First-principles data

Compound, System, Theory, Remark, Result
clean Si-Co-Si trilayer-terminated CoSi₂(111), "surface Co atom (bonded to 7 Si, and to 2 C of the adsorbate; 0.4 Å below the adsorbate-free surface's top heavy atom; one of 3 alike) beside intact adsorbed benzene, coverage 0.91 per nm²", r2SCAN ΔSCF on r2SCAN+rVV10 geometries, "its lab check passed, but had no case like this", core-level Co 2p3/2 binding-energy shift (relative to the substrate's own line) 0.12 eV; initial-state part of the Co 2p3/2 shift (relative to the substrate's own line) 0.33 eV; final-state (screening) part of the Co 2p3/2 shift (relative to the substrate's own line) -0.21 eV
pristine cobalt (0001) substrate, "surface Co atom (bonded to 9 Co, and to N and 3 Si of the adsorbate; level with the adsorbate-free surface's top heavy atom) beside reacted trisilylamine (split into H8NSi3 (on Co) and H (on Co)), coverage 1.19 per nm²", PBEsol ΔSCF on r2SCAN+rVV10 geometries, "its lab check passed, but had no case like this; other products may be lower; about the mean of a spin-split line", core-level Co 2p3/2 binding-energy shift (relative to the substrate's own line) -0.02 eV